## Sc5SiTe4 (R-3m)
r2SCAN+rVV10 results
mean surface energy of the equilibrium morphology: 0.97 J m⁻²
dominant facet family's share of the equilibrium crystal shape (ECS) area: 42 %
Wulff shape flatness: 1
elongation of the crystal's equilibrium form: 1.11
sphericity of the equilibrium crystal shape: 0.94
nanoparticle formation energy (size 5 nm): -1.082 eV/atom

## (10-1)-oriented Nd5Ta2O12 surface (C2/m, no. 12)
DFT-r2SCAN results
E_vac − E_F: 2.48 eV

## LiNbN2 (Pnma, no. 62)
r2SCAN+rVV10 results
computed band-gap energy: 1.40 eV

## ZrZnGe2 (P4/nmm, no. 129)
DFT-r2SCAN results
B_0: 112 GPa